the gas-phase silylation Ir(CH2CHCH2)(CO)3 + SiH4 → Ir(SiH3)(CO)3 + CH3CHCH2
functional: PW6B95-D3(BJ)//ωB97X-D3(BJ)
remark: not checked against measurements; part of the path wasn't followed, so the barrier may be higher; one step's saddle wasn't found in DFT
transition-state enthalpy at 298 K (relative to the separated reactants, singlet path, step 2 of 2): 63.0 kJ/mol